Calculated properties

formula & space group & case & method & remark & result \\
\hline
scandium aluminate & R$\bar{3}$c & - & MACE-MPA-0 (machine-learned potential) & doubtful: the cell is unstable against strain in DFT & elastic modulus C$_{11}$ 177.5 GPa; elastic modulus C$_{12}$ 391.9 GPa; elastic modulus C$_{13}$ 87.88 GPa; elastic modulus C$_{33}$ 287.6 GPa; elastic modulus C$_{44}$ 82.78 GPa \\
Li$_{2}$TaSe$_{2}$ & P$\bar{4}$m2 & - & SevenNet-0 (machine-learned potential) & doubtful: the cell is unstable against strain in DFT & elastic modulus C$_{11}$ 23.33 GPa; elastic modulus C$_{12}$ 44.68 GPa; elastic modulus C$_{13}$ 18.21 GPa; elastic modulus C$_{33}$ 34.12 GPa; elastic modulus C$_{44}$ -38.98 GPa \\
W$_{2}$Cr & P$\bar{3}$m1 & - & MACE-MPA-0 (machine-learned potential) & - & elastic modulus C$_{11}$ 274.1 GPa; elastic modulus C$_{12}$ 262.7 GPa; elastic modulus C$_{13}$ 200.2 GPa; elastic modulus C$_{33}$ 363.3 GPa; elastic modulus C$_{44}$ -22.63 GPa \\
MgSn$_{3}$O$_{4}$ & P4mm & - & PBE+D3(BJ) & doubtful: the cell is unstable against strain in DFT & elastic modulus C$_{11}$ 104.3 GPa; elastic modulus C$_{12}$ 76.84 GPa; elastic modulus C$_{13}$ 14.21 GPa; elastic modulus C$_{33}$ 24.48 GPa; elastic modulus C$_{44}$ -5.70 GPa \\
RbLiSe & F$\bar{4}$3m & - & DFT-r2SCAN & doubtful: the cell is unstable against strain in DFT & elastic modulus C$_{11}$ 35.17 GPa; elastic modulus C$_{12}$ 12.21 GPa; elastic modulus C$_{44}$ -45.99 GPa \\
gold diantimonide & Fm$\bar{3}$m & - & DFT-r2SCAN & - & elastic modulus C$_{11}$ 89.93 GPa; elastic modulus C$_{12}$ 73.55 GPa; elastic modulus C$_{44}$ -10.06 GPa \\
Au$_{2}$AgCu & Fm$\bar{3}$m & - & PET-OMat-S (machine-learned potential) & - & elastic modulus C$_{11}$ 115.1 GPa; elastic modulus C$_{12}$ 127.5 GPa; elastic modulus C$_{44}$ 39.33 GPa \\
Ag & Im-3m & - & GFN1-xTB (tight binding) & - & elastic modulus C$_{11}$ 98.70 GPa; elastic modulus C$_{12}$ 115.6 GPa; elastic modulus C$_{44}$ 45.34 GPa \\
niobium & Fm$\bar{3}$m & - & DFT (LDA) & doubtful: the cell is unstable against strain in DFT & elastic modulus C$_{11}$ -26.60 GPa; elastic modulus C$_{12}$ 297.8 GPa; elastic modulus C$_{44}$ -76.22 GPa \\
sodium oxide & Pn$\bar{3}$m & - & revPBE & - & elastic modulus C$_{11}$ 24.48 GPa; elastic modulus C$_{12}$ 28.28 GPa; elastic modulus C$_{44}$ 14.21 GPa \\
PbHgTe$_{2}$ & P$\bar{4}$m2 & - & MACE-MPA-0 (machine-learned potential) & - & elastic modulus C$_{11}$ 36.83 GPa; elastic modulus C$_{12}$ 24.78 GPa; elastic modulus C$_{13}$ 29.44 GPa; elastic modulus C$_{33}$ 38.80 GPa; elastic modulus C$_{44}$ -8.40 GPa \\
Ag2HfWS6 & R3 & - & MACE-MPA-0 (machine-learned potential) & - & elastic modulus C$_{11}$ 45.35 GPa; elastic modulus C$_{12}$ 86.62 GPa; elastic modulus C$_{13}$ 29.51 GPa; elastic modulus C$_{33}$ 68.37 GPa; elastic modulus C$_{44}$ -83.30 GPa \\
Ba$_{2}$AgInO$_{4}$ & P4/mmm & - & DFT-PBE & - & elastic modulus C$_{11}$ 143.6 GPa; elastic modulus C$_{12}$ 44.05 GPa; elastic modulus C$_{13}$ 42.07 GPa; elastic modulus C$_{33}$ 152.9 GPa; elastic modulus C$_{44}$ 2.14 GPa \\
ordered Sc$_{0.5}$Ga$_{0.5}$NO$_{4}$ & P$\bar{4}$ & - & MACE-MPA-0 (machine-learned potential) & - & elastic modulus C$_{11}$ 63.68 GPa; elastic modulus C$_{12}$ 16.19 GPa; elastic modulus C$_{13}$ 32.89 GPa; elastic modulus C$_{33}$ 49.04 GPa; elastic modulus C$_{44}$ -168.5 GPa \\
Pd$_{4}$Ag$_{5}$Sn$_{3}$ & P3m1 & - & MACE-MPA-0 (machine-learned potential) & - & elastic modulus C$_{11}$ 141.8 GPa; elastic modulus C$_{12}$ 81.40 GPa; elastic modulus C$_{13}$ 61.65 GPa; elastic modulus C$_{33}$ 131.3 GPa; elastic modulus C$_{44}$ 14.52 GPa \\
Ru$_{7}$Ni & P4/mmm & - & PET-OMat-S (machine-learned potential) & - & elastic modulus C$_{11}$ 447.9 GPa; elastic modulus C$_{12}$ 93.64 GPa; elastic modulus C$_{13}$ 227.5 GPa; elastic modulus C$_{33}$ 380.2 GPa; elastic modulus C$_{44}$ 134.1 GPa \\
ZnSnO$_{2}$ & P4mm & - & rVV10 & - & elastic modulus C$_{11}$ 92.10 GPa; elastic modulus C$_{12}$ 85.72 GPa; elastic modulus C$_{13}$ 12.37 GPa; elastic modulus C$_{33}$ 20.41 GPa; elastic modulus C$_{44}$ -3.73 GPa \\
NaCl-type molybdenum mononitride & - & in the unit cell of TiN & PET-MAD-S 1.6 (machine-learned potential) & - & elastic modulus C$_{11}$ 699.5 GPa; elastic modulus C$_{12}$ 169.0 GPa; elastic modulus C$_{44}$ -64.18 GPa \\
Sb$_{2}$CuSn & Fm$\bar{3}$m & - & DFT-PBE & doubtful: the cell is unstable against strain in DFT & elastic modulus C$_{11}$ 49.60 GPa; elastic modulus C$_{12}$ 59.06 GPa; elastic modulus C$_{44}$ -34.96 GPa \\
PtCuAl & I4mm & - & PET-OMat-S (machine-learned potential) & - & elastic modulus C$_{11}$ 136.8 GPa; elastic modulus C$_{12}$ 183.3 GPa; elastic modulus C$_{13}$ 145.9 GPa; elastic modulus C$_{33}$ 215.7 GPa; elastic modulus C$_{44}$ 84.83 GPa \\
Mo$_{3}$Al$_{5}$ & P4/mmm & - & MACE-MPA-0 (machine-learned potential) & - & elastic modulus C$_{11}$ 193.1 GPa; elastic modulus C$_{12}$ 219.9 GPa; elastic modulus C$_{13}$ 113.6 GPa; elastic modulus C$_{33}$ 218.8 GPa; elastic modulus C$_{44}$ 71.01 GPa \\
PtNiCo2 & P4mm & - & PET-OMat-S (machine-learned potential) & - & elastic modulus C$_{11}$ 153.0 GPa; elastic modulus C$_{12}$ 255.4 GPa; elastic modulus C$_{13}$ 184.1 GPa; elastic modulus C$_{33}$ 256.0 GPa; elastic modulus C$_{44}$ 120.3 GPa \\
LaBi$_{2}$AlO$_{6}$ & R3 & - & PET-OMat-S (machine-learned potential) & - & elastic modulus C$_{11}$ 136.2 GPa; elastic modulus C$_{12}$ 133.9 GPa; elastic modulus C$_{13}$ 48.85 GPa; elastic modulus C$_{33}$ 111.6 GPa; elastic modulus C$_{44}$ 13.17 GPa \\
LiLaBr$_{4}$ & R$\bar{3}$m & - & PET-MAD-S 1.6+D3(BJ) (machine-learned potential) & - & elastic modulus C$_{11}$ 65.37 GPa; elastic modulus C$_{12}$ 56.70 GPa; elastic modulus C$_{13}$ 22.41 GPa; elastic modulus C$_{33}$ 14.55 GPa; elastic modulus C$_{44}$ 10.82 GPa \\